Calculated properties

Crystal; System; Method; Remark; Initial-state Zn 1s core-level binding energy shift relative to the Zn average in the defect-free film [eV]; Initial-state ΔBE(Zn 1s) vs. the same atom without the defect [eV]
InGaZnO4 in the amorphous phase; "Zn atom (bonded to 5 O; to 6 O without the defect; 3.79 Å from the defect) at an O vacancy (charge +2; the missing O was bonded to 2 Ga and 1 Zn; nearest metals Zn at 1.6 Å, Ga at 2.3 Å, Ga at 2.3 Å, Ga at 2.6 Å and Ga at 3.2 Å)"; r2SCAN meta-GGA; "not checked against measurements; a learned potential made the glass; without the cell's charged background, about 0.2 eV higher per unit of positive charge; with the core hole its sign may differ"; 0.04; 0.53